DFT results

Compound; Space group; Method; Remark; Result
Ir2Mn3Se8; C2/m; DFT (r2SCAN); not the ground state; average nearest-neighbor distance around Ir (CN = 6) 2.504 Å
RhIrCo2Y2; C2/m; DFT (PBEsol); not the ground state; "average nearest-neighbor distance around Ir (CN = 6) 2.585 Å; average nearest-neighbor distance around Co (CN = 6) 2.538 Å"